Calculated properties

rev-vdW-DF2 predicts that the reaction RuO(Cp)* → Ru(Cp)* + O* on Ru(0001) (remark: this method missed its lab check) has a forward barrier E$_{a}$,fwd, referenced to the adsorbed reactant of 0.15 eV.
r²SCAN+rVV10//rev-vdW-DF2 predicts that the reaction Mo((CH3)3CN)2(N(CH3)2)2* → Mo((CH3)3CN)(N(CH3)2)2* + (CH3)3CN* on Mo(110) precovered with 2.3 (CH3)3CN per nm² (surface cell area 1.75 nm²) (remark: the same calculation in rev-vdW-DF2 missed its lab check on clean surfaces' barriers) has a forward barrier E$_{a}$,fwd, referenced to the adsorbed reactant of 0.74 eV, a transition-state energy referenced to the vapor-phase reactant of -1.44 eV and a TS energy shift, covered minus clean surface, gas-referenced of 3.37 eV.
optB88-vdW//rev-vdW-DF2 predicts that the reaction BH2OH* → BH2* + OH* on W(110) (remark: the same calculation in rev-vdW-DF2 missed its lab check) has a forward barrier E$_{a}$,fwd, referenced to the adsorbed reactant of 0.63 eV and a transition-state energy referenced to the vapor-phase reactant of -1.55 eV.
rev-vdW-DF2 gives CFO* dissociation to CO* + F* at the (211) surface of rhodium (remark: this method missed its lab check; the saddle is mainly another motion than the bond's breaking) a forward barrier E$_{a}$,fwd, referenced to the adsorbed reactant of 0.39 eV.
r²SCAN+rVV10//rev-vdW-DF2 predicts that the elementary step IrF* → Ir* + F* on Ir(111) in the presence of 16.5 preadsorbed Si* per nm² (surface cell area 1.03 nm²) (remark: the same calculation in rev-vdW-DF2 missed its lab check on clean surfaces' barriers; the surface itself rearranges; the layer rearranges into a lower form than its reference; the layer has a lower arrangement that the search missed; the barrier may be far too high, as the path may not begin at the reactant's lowest pose; counts from the reactant's rearranged layer; the top may be too high, as its layer is in a higher form than the reactant's; the layer is metastable) has a forward barrier E$_{a}$,fwd, referenced to the adsorbed reactant of 0.68 eV.
RPBE//rev-vdW-DF2 gives SiCl$_{2}$N(CH$_{3}$)$_{2}$_ads → SiClN(CH$_{3}$)$_{2}$_ads + Cl_ads on silicon-terminated tetragonal WSi$_{2}$(112) a forward barrier E$_{a}$,fwd, referenced to the adsorbed reactant of 0.20 eV.
r²SCAN+rVV10//rev-vdW-DF2 predicts that H loss from SiH$_{3}$Cl* to give SiH$_{2}$Cl* and H* on the Si-terminated (111) facet of CoSi$_{2}$ already carrying 16.1 Si adatoms per nm² (surface cell area 1.12 nm²) (remark: the same calculation in rev-vdW-DF2 missed its lab check on clean surfaces' barriers; DFT didn't follow the whole path) has a forward barrier E$_{a}$,fwd, referenced to the adsorbed reactant of 0.52 eV, an E$_{a}$,rev (from separately adsorbed products) of 1.60 eV and a transition-state energy referenced to the vapor-phase reactant of 0.25 eV.
r²SCAN+rVV10//rev-vdW-DF2 predicts that the dissociation of Al(CH$_{3}$CH(CH$_{2}$)CH$_{3}$)F$_{2}$* into Al(CH$_{3}$CH(CH$_{2}$)CH$_{3}$)F* and F* on Al-terminated γ-TiAl(110) (remark: the same calculation in rev-vdW-DF2 missed its lab check; the slab's lower magnetic state isn't used) has a forward barrier E$_{a}$,fwd, referenced to the adsorbed reactant of 0.73 eV and a transition-state energy referenced to the vapor-phase reactant of -1.57 eV.
rev-vdW-DF2 predicts that the reaction Al(Me-amd)Cl* → Al(Me-amd)* + Cl* on Al-terminated θ-CuAl2(001) (Me-amd: N,N'-dimethylacetamidinate) (remark: this method missed its lab check) has a forward barrier E$_{a}$,fwd, referenced to the adsorbed reactant of 0.75 eV.
optB88-vdW//rev-vdW-DF2 predicts that surface decomposition of AlF$_{3}$* to AlF$_{2}$* + F* on the Al termination of Al$_{3}$Ta(110) (remark: the same calculation in rev-vdW-DF2 missed its lab check; the top lies below the separated reactants or products) has a forward barrier E$_{a}$,fwd, referenced to the adsorbed reactant of 0.76 eV and a transition-state energy referenced to the vapor-phase reactant of -1.65 eV.
RPBE//rev-vdW-DF2 gives the reaction SiIN(C(CH3)(NCH3))(CH3)* → SiN(C(CH3)(NCH3))(CH3)* + I* on Si-terminated NiSi2(111) a forward barrier E$_{a}$,fwd, referenced to the adsorbed reactant of 0.19 eV.
RPBE//rev-vdW-DF2 predicts that Cl loss from SiH$_{2}$Cl$_{2}$* to give SiH$_{2}$Cl* and Cl* on the Si-terminated (210) facet of HfSi (axis convention b < c < a) (remark: it probably has a faster way to split) has a forward barrier E$_{a}$,fwd, referenced to the adsorbed reactant of 0.09 eV and a transition-state energy referenced to the vapor-phase reactant of -0.56 eV.